Calculated properties

Within r2SCAN meta-GGA, InIr2La2 (#127) is found to have a formation enthalpy of -0.7 eV/atom. ilmenite-type sodium manganese trichloride (element: Mn) was studied in PBEsol+U+V, where its mean Hubbard parameter U from linear-response calculations equals 5.05 eV, its average intersite interaction V with the ligands from linear-response theory equals 0.01 eV and its d-orbital contribution to the valence band maximum from PBEsol+U+V equals 19 %. In3AgAs2Te2 (#115) was studied in HSE06 hybrid DFT, where its calculated minimum direct energy gap equals 0.42 eV. lithium hexafluoromanganate(IV) (Li2MnF6) (#141) was studied in r2SCAN meta-GGA, where its formation enthalpy equals -2.9 eV/atom. PdKAs3 (#63) was studied in HSEsol, where its calculated minimum direct energy gap equals 0.81 eV, its calculated density equals 3.77 g/cm3 and its formation energy with respect to competing phases equals 191 meV per atom. Within r2SCAN meta-GGA, ordered K0.5Na0.5TlS2 (#124) is found to have a calculated density of 5.02 g/cm3, a formation energy with respect to competing phases of 28 meV per atom and a crystal binding energy relative to isolated atoms of 2.95 eV/atom. BeK3F5 (#225) was studied in r²SCAN+rVV10, where its net spin moment equals 0.0 μ_B/atom. Within r2SCAN meta-GGA, RuAl2Se4 (#74) (ISPIN = 1) is found to have a volume of 21 Å³/atom. Within HSEsol, BGGS (BaGa2GeS6) (#1) is found to have a calculated VBM–CBM gap of 3.7 eV. Experiment gives BaGa2GeS6 (trigonal, R3) a band gap of 3.26 eV. niobium dioxyfluoride (NbO2F) (#152) (ISPIN = 1) was studied in r²SCAN+rVV10, where its volume equals 15 Å³/atom. Within r²SCAN+U, ReTiSr2O6 (#87) is found to have a volume of 12 Å³/atom. chloryl fluoride (ClO2F) (#9) was studied in r²SCAN+rVV10, where its calculated density equals 2.34 g/cm3, its formation energy with respect to competing phases equals 0 meV per atom and its crystal binding energy relative to isolated atoms equals 2.29 eV/atom. Within r2SCAN meta-GGA, CoTiGe (#216) (remark: the magnetic order is undecided) is found to have a largest atomic magnetic moment of 0.45 μ_B, a volume magnetization μ0M of 0.26 T, an absolute DOS spin polarization at EF of 89 % and a FM stabilisation energy against the most favourable competing order of 3 meV per magnetic atom. Within r²SCANh, Hg2Si2O5 (#5) is found to have a formation enthalpy of -2.1 eV/atom. GaAuLi (#69) was studied in r2SCAN meta-GGA, where its formation enthalpy equals -0.4 eV/atom. Ir2MgO6 (#12) was studied in r2SCAN meta-GGA, where its net spin moment equals 0.0 μ_B/atom.